Simulation summary

We ran HSE06-D3(BJ)//r²SCAN+rVV10 on the reaction O-SiHMe2* + H → O-SiHMe(CH2)* + H2 (hydrogen abstraction by a radical; following O-H* + SiH2Me2 → O-SiHMe2* + H2; the grafted Si is bonded to one O of the surface) on α-cristobalite SiO₂(101) at a hydroxyl coverage of 4.9 nm⁻² (one OH per silanol Si) (1.63 nm² cell) and found that its calculated gap of the thin slab with its surface states (before the step) is 7.05 eV, its highest occupied level of the slab (before the step, relative to vacuum) is -8.27 eV, its lowest unoccupied level of the slab (before the step, relative to vacuum) is -1.22 eV, its calculated gap of the thin slab with its surface states (at the transition state) is 3.27 eV, its calculated gap of the thin slab with its surface states (after the step, with any gaseous product gone) is 3.89 eV and its highest occupied level of the slab (after the step, with any gaseous product gone, relative to vacuum) is -6.86 eV.
We ran HSE06-D3(BJ)//r²SCAN+rVV10 on the etch step (*Si)2(*SiH)SiH + HCl(g) → (*Si)2SiHCl + *SiH2 (HCl breaking the Si-Si dimer bond; doped with P; P in place of a subsurface Si, two bonds from the site) on hydrogen-passivated Si(100)-2×1 surface with one hydrogen atom on each dimer atom (1.18 nm² cell) (remark: its k-points omit Γ, so the gap may be too wide) and found that its calculated gap of the thin slab with its surface states (at the transition state) is 1.13 eV.